According to DFT (LDA), B at the C position in cubic Ti₂C (25% B doping) has a density of states within about 0.4 eV of the Fermi level of 0.638 states/eV per atom.